non-crystalline InGaZnO4, O atom (bonded to 3 In and 1 Ga; 3.04 Å from the defect) at interstitial H (charge +1; as a hydroxyl; nearest metals Ga at 2.4 Å, In at 2.5 Å, In at 2.7 Å, In at 2.9 Å and In at 3.0 Å) | HSE06 on r²SCAN geometries (remark: such values missed their lab check; a learned potential made the glass) | ¹⁷O QCC (C_Q): 3.81 MHz
aqueous [Ni(OH)3(H2O)3]⁻, distorted octahedral, triplet | B3LYP-D4/C-PCM with no outer waters | largest harmonic wavenumber: 3813 cm^-1
hydrogenated amorphous silicon, with 10% H (modelled as H12Si108), one Ne atom, at one cell's bottleneck, in a ring of 8 Si atoms, centred 2.29 Å from the nearest atom of the undisturbed glass, closest contact Ne to Si 2.47 Å, at the transition state | r²SCAN+rVV10 (remark: a learned potential made the glass) | Ne Bader charge: -0.11 e | maximum displacement d_max of any glass atom: 0.20 Å | host strain energy: 0.42 eV
non-crystalline Ga2O3, O atom (bonded to 3 Ga at 1.81 to 1.88 Å), defect-free, quenched sample 1 | HSE06 on r²SCAN geometries (remark: such values missed their lab check; a learned potential made the glass) | ¹⁷O QCC (C_Q): 5.32 MHz
gas-phase reaction HfBr4 + H2S → HfBr3(SH) + HBr | ωB97M-V//PBE0-D3(BJ) (remark: not checked against measurements; the barrier from the reactants' complex may be much higher) | enthalpy of activation, ΔH‡, at T = 298 K for a single step, with separated reactants as the zero of enthalpy: 70.6 kJ mol⁻¹ | Gibbs free energy of activation at 298 K and 1 bar (one step, relative to separated reactants): 110 kJ mol⁻¹ | Gibbs free energy of activation at 500 K and 1 bar (one step, relative to separated reactants): 137 kJ mol⁻¹ | Gibbs free energy of activation at 700 K and 1 bar (one step, relative to separated reactants): 164 kJ mol⁻¹
gas-phase dissociation Hf(NEt2)3 → Hf(NEt2)2 + NEt2 | ωB97M-V//ωB97X-D3(BJ) (remark: not checked against measurements) | D_0: 3.83 eV
a-HfO2 slab with 6.7 surface OH per nm², reaction Ru(dmbd)(CO)3 → Ru(dmbd)(CO)2* + CO (Ru(dmbd)(CO)3 = tricarbonyl(2,3-dimethylbutadiene)ruthenium), 1.19 nm² cell | HSE06-D3(BJ)//r²SCAN+rVV10 (remark: not checked against measurements; one patch of a glass that a learned potential made; other bonds change too) | energy change of reaction from isolated reactants to adsorbed products: 0.14 eV | reaction energy to the fully separated products, referenced to the separated reactants: 0.36 eV | reaction energy for desorption of the gaseous product: 0.22 eV
gaseous RhCl(NH2), name: amidochlororhodium | ωB97X-D3(BJ) (remark: a ground state's spin is unsure) | Hirshfeld charge of the rhodium atom: 0.38 e | Hirshfeld charge of the chlorine atom: -0.31 e | amido ligand charge (Hirshfeld): -0.07 e | Hirshfeld atomic spin population of rhodium: 0.94 | Hirshfeld atomic spin population of chlorine: 0.03 | amido ligand spin population (Hirshfeld): 0.04
gaseous Ir(hfac)(C2H4)2, name: bis(ethylene)(hexafluoroacetylacetonato)iridium | ωB97M-V without VV10//ωB97X-D3(BJ) | permanent electric dipole moment: 1.31 D
otherwise H-passivated Si(110) surface, reaction SiH2CH3* → SiH* + CH4(g) (elimination from an adsorbed fragment; the group's CH3 leaves with one of its own H atoms) at two bonded surface atoms (Ge-SiH2CH3 and Ge-H), 1.25 nm² cell | rev-vdW-DF2//r²SCAN+rVV10 (remark: not checked against measurements) | ΔE_rxn (separated products): 1.63 eV | reaction energy with products still adsorbed: 1.50 eV | energy cost of desorbing the gaseous product from the surface: 0.13 eV
freestanding ZrO2 membrane with (111) faces and 3 cation layers, derived from the polar oIII polymorph (Pca2_1), polar axis c, with 4 H2O taken up on each face per 46 Å² cell | PBEsol on r²SCAN+rVV10 geometries (remark: the same calculation in r2SCAN+rVV10 missed its lab check; includes the effect of the field from its faces' net charge) | adsorption energy per H2O relative to the bare film (negative if favorable): -1.128 eV
CH2CHCHCH2O* + O* → CH2CHCHCHO* + OH* on Rh(211) | r²SCAN+rVV10//rev-vdW-DF2 (remark: the same calculation in rev-vdW-DF2 missed its lab check; the slab's lower magnetic state isn't used) | transition-state energy relative to the separately adsorbed reactants: 1.35 eV
amorphous 3:1:2 indium-gallium-zinc oxide, O atom (bonded to 2 In and 1 Zn; to 3 In and 1 Zn without the defect; 2.63 Å from the defect) at an O vacancy holding one H (charge -1; as H on metal; the missing O was bonded to 2 In and 2 Zn; nearest metals In at 1.3 Å, In at 1.7 Å, In at 2.8 Å, Zn at 3.8 Å and Ga at 3.8 Å) | r²SCAN (remark: not checked against measurements; a learned potential made the glass; metals trap two of the electrons, and in HSE06 such forms are almost never as stable as charge +1; without the cell's charged background, about 0.2 eV higher per unit of positive charge; with the core hole its sign may differ) | initial-state chemical shift of the O 1s binding energy from its mean in the defect-free film: -0.54 eV | O 1s binding energy shift in the initial-state approximation, relative to the same atom without the defect: -0.59 eV
amorphous 1:3:2 indium-gallium-zinc oxide, Zn atom (bonded to 3 O at 1.87 to 1.95 Å), defect-free, quenched sample 3 | HSE06 on r²SCAN geometries (remark: such values missed their lab check; a learned potential made the glass) | electric quadrupole interaction constant C_Q(⁶⁷Zn): 46.0 MHz
clean In2O3(111) (bixbyite, space group Ia-3), C atom (in C5H7O2; bonded to O and 2 C; one of 2 alike) of reacted acetylacetone (enol) (split into C5H7O2 (on In) and H (on O)), coverage 0.56 per nm² | HSE06 ΔSCF on r²SCAN+rVV10 geometries (remark: not checked against measurements; other products may be lower; less sure, as electrons probably drifted into a level that the hole pulls down) | C 1s core-level shift relative to C bonded to O and 2 C in gas-phase Hacac (heavy-atom neighbors at 1.31, 1.38 and 1.49 Å): -0.53 eV
O interstitial in amorphous In-Ga-O (In:Ga = 1:2), at a site where it rests at charge 0 as a peroxide ion, with O bonded to Ga at 1.90 Å, Ga at 2.05 Å, and O bonded to Ga at 1.97 Å, Ga at 2.01 Å | HSE (remark: a learned potential made the glass; not checked against measurements, and a related check on crystals missed; a single hole may be bound too weakly; one site in one model; includes a lasting rearrangement of the glass) | effective electron–electron correlation energy U: -0.98 eV